Computed values

With PBEsol ΔSCF on r²SCAN+rVV10 geometries, we obtain for a surface N atom (bonded to 4 Al; 0.1 Å below the adsorbate-free surface's top heavy atom; one of 2 alike) beside reacted hexafluorobutadiene (split into 3 × F (on Al) and C4F3 (on Al and N)) on bare AlN (10-10) substrate (coverage 1.08 per nm²) (remark: its lab check passed, but had no case like this; other products may be lower) a binding energy Eb of the nitrogen 1s level with respect to the vacuum level of the surface without adsorbates (calibrated to one measured line) of 401.02 eV and a N 1s binding energy shift relative to the substrate peak of -0.33 eV.

With PBEsol ΔSCF on r²SCAN+rVV10 geometries, we obtain for a surface N atom (bonded to H and 3 Ti, and to Hf of the adsorbate; donating an H bond to Br; 0.1 Å above the adsorbate-free surface's top heavy atom; one of 3 alike) beside intact adsorbed HfBr4 on TiN(111), with a full layer of NH in the places of the next N (coverage 1.08 per nm²) (remark: its lab check passed, but had no case like this; an idealized termination) a N 1s BE (vs. EF, one-point calibration to experiment) of 396.94 eV and a N 1s binding energy shift relative to the substrate peak of -0.49 eV.